We ran GGA-PBEsol on Al2AsP (P-4m2) and found that its enthalpy of mixing ΔH_mix from the F-43m end members AlP and AlAs is 6.868 meV/atom.